MnGeO4 [Cmmm] by r2SCAN+U → V/N 9.3 A^3/atom
NiTaAs2 [P63/mmc] by r²SCAN → V/N 15.7 A^3/atom